Simulation summary

At the HSE06+D3(BJ) level, a neutral As vacancy (site 1 of 2) in Al4PAs2Sb (P3m1) (32-atom cell) shows a theoretical E_LUMO − E_HOMO of 0.000 eV.
At the PBE level, hexagonal C2SiSn (P6_3mc) shows a lattice constant a of 3.342 Å and a unit cell dimension c of 11.05 Å.
According to PBEsol, NbVO5 (Cm) has a volume of 13.0 A^3/atom.
According to PBEsol, Ni2Cu3 (C2/m) has a density of electronic states g(E) within roughly 0.2 eV on either side of the Fermi level of 0.783 states/eV per atom.
At the PBE+D3(BJ) level, an isolated sheet of Janus PtSSe (5L) shows a cleavage energy of 0.76 J/m^2.
At the PBEsol level, the Sb_S defect (site 1 of 4) in trigonal CdS2TeZn2 (P3m1) (substituted fraction x = 1/12) shows a lattice constant a of 4.043 Å, a unit cell dimension c of 20.32 Å, an average distance from the dopant site to its 4 nearest neighbors of 2.618 Å and a lattice volume change on a per-atom basis of 1.255 %.
According to r2SCAN+D3(BJ), an isolated sheet of monoclinic HfS3TeZr (Cm) (1 layer thick) has a formation energy of -1.58 eV/atom.
At the HSE06@PBE level, rhombohedral HfSe6Zr2 (R-3) shows a theoretical energy band gap of 1.23 eV.
At the GFN1-xTB (tight binding) level, monoclinic AlGa4InN6 (Cm) shows a B0 of 95 GPa.
According to PBEsol, the (11-20) facet of rhombohedral IrRu (R-3m) (5.4 Å thick film) has a work function Φ of 4.89 eV.
According to PBEsol, the O_C defect in delta-tungsten monocarbide (substituted fraction x = 1/18) has an energy of substitution of -1.70 eV.
At the PBEsol level, the (110) facet of tetragonal C2TaV (P4/mmm) (8.6 Å thick film) shows a specific surface energy of 1.59 J/m^2.
At the PBE level, the (111) surface of NiSi2 (Fm-3m) (15.6 Å film) shows a work function Φ of 4.49 eV. When NiSi2 (Fm-3m) is measured, the work function is 5.03 eV.
At the PBEsol level, the (11-20) surface of TaNbC2 (P-6m2) (7.4 Å film) shows a density of electronic states g(E) within roughly 0.2 eV on either side of the Fermi level of 0.519 states/eV per atom.
According to r2SCAN+rVV10, Ga3As2N (Cmc21) (remark: doubtful: it includes the strain energy of another functional's geometry) has a formation energy of -0.41 eV/atom.
At the PBEsol level, the Sn_Zr defect in tetragonal HfS2Si2Zr (P4mm) (substituted fraction x = 1/4) shows a lattice constant a of 3.539 Å, a unit cell dimension c of 8.039 Å, an average distance from the dopant site to its 9 nearest neighbors of 2.827 Å and a lattice volume change on a per-atom basis of 2.437 %.
At the PBE level, the Au_Pd defect in monoclinic PdPt3Si4 (Pm) (substituted fraction x = 1/4) shows an energy of substitution of 1.61 eV.
According to rVV10, the (11-20) facet of trigonal CdPbSSe (P3m1) (8.1 Å thick film) has a CBM depth below vacuum of 4.10 eV.
At the PBE level, Cu2Ga2SSe3 (C2) shows a lattice constant a of 12.44 Å, a lattice constant b of 5.620 Å and a unit cell dimension c of 5.604 Å.
At the PBEsol level, the neutral Vac_O defect (site 3 of 4) in a sheet of O5S3W4 (36-atom supercell) shows a geometric thickness (center to center of the outermost atoms) of 3.398 Å, a mean outward displacement of first-shell atoms from the defect site of -0.001 Å and a displacement d_max of the most displaced host atom of 0.058 Å.
According to WC, the (001) surface of K (Im-3m) (7.8 Å film) (remark: doubtful: the k-mesh, or the interpolation on it, may be too coarse) has a density of electronic states g(E) within roughly 0.2 eV on either side of the Fermi level of 0.962 states/eV per atom.
At the PBEsol level, a (100)-cut slab of Ga2O3 (gallium sesquioxide) (slab thickness of about 12 Å) shows a theoretical energy band gap of 2.20 eV.
At the SevenNet-0 (machine-learned potential) level, monoclinic CoFe2Ni (Cm) shows a min. optical phonon freq. at Γ (imag. as negative) of 92.81 cm-1.
At the r2SCAN level, monoclinic Si3Sn (C2/m) shows a lattice constant a of 8.070 Å, a lattice constant b of 8.103 Å, a unit cell dimension c of 6.955 Å, a ρ of 3.620 g/cm3, a mean nearest-neighbour distance of 2.411 Å and a β (conventional cell) of 125.0 °.
At the LDA level, the Hg_Ga defect in zinc-blende gallium monoarsenide (substituted fraction x = 1/16) (remark: doubtful: it includes the strain energy of another functional's geometry) shows an energy of substitution of 1.36 eV.
At the SevenNet-l3i5 (machine-learned potential) level, the (100) surface of CaFe2PAs (I4mm) (7.7 Å film) shows a specific surface energy of 1.17 J/m^2.
At the r2SCAN+rVV10 level, a neutral Ge vacancy (site 4 of 4) in Ge2Si3 (Imm2) (30-atom cell, Ge-rich) shows a defect formation enthalpy ΔHf of 3.53 eV.
At the PBE level, GaSc3N4 (Pm) shows a mean separation ⟨d⟩ between scandium and its 4 closest neighbors of 2.147 Å.
According to PBE, the (100) surface of Co3PdGe4 (C2/m) (5.8 Å film) has a work function Φ of 4.53 eV.
According to PBEsol, the Re_Os defect in cubic CaH6OsSr (F-43m) (substituted fraction x = 1/4) has a net spin magnetisation per cell of 0.999 Bohr magnetons and a maximum site-projected spin moment of 0.793 Bohr magnetons.
At the PBE level, a (11-20) film of TaN (about 10 Å thick, with Mo for the outermost Ta) shows a density of electronic states g(E) within roughly 0.2 eV on either side of the Fermi level of 0.463 states/eV per atom.
At the LDA level, the (001) facet of orthorhombic IrNbSi (Pnma) (7.3 Å thick film) shows a density of electronic states g(E) within roughly 0.2 eV on either side of the Fermi level of 0.789 states/eV per atom.